DFT results

Q: What does r2SCAN+rVV10 give for the monolayer phosphorene/Sc(10-10) interface (remark: the sheet didn't stay whole)?
A: The unrelaxed separation energy per unit area is 5.56 J/m^2, the interlayer distance is 1.38 Å, the WF of the contact is 3.68 eV and the vacuum level change (sheet-covered minus bare surface) is 1.11 eV.

In experiments on Bi on GaSb, the Schottky barrier for electrons is 0.2 eV (300 K, n-type, highest reported value).
Task: estimate the r2SCAN with HSE06 band edges result for Bi in contact with GaSb(100) (remark: this method failed a lab check: a barrier's change between two contacts on one III–V crystal; this method failed a lab check: a barrier's change between two nitrides or other such compounds on Si or Ge).
Answer: φ_Bn 0.362 eV and φ_Bp 0.176 eV